Calculated properties

## Pb₂GaSbO₆ (P4/mmm), -1% biaxial strain in the (100) plane
PBE0@PBE results
calculated band gap: 2.44 eV

## Ge3HfTi2O9 (P4mm)
PBE results
remark: doubtful
mean electron mass: 0.66 m_e